We ran r2SCAN+rVV10 on a 4-atom Pt cluster on W(110), with half a layer of O in threefold hollows (2×1) (lowest heaped or upright form) and found that its shortest Pt-Pt distance in the cluster is 2.47 angstrom, its shortest bond length to surface W is 2.54 angstrom, its net Bader charge of the cluster is -1.62 e, its cluster net spin magnetic moment from Hirshfeld analysis is 0.0 μ_B and its binding energy of the cluster to the surface, relative to the free cluster in the same frozen geometry (positive if bound) is 12.52 eV.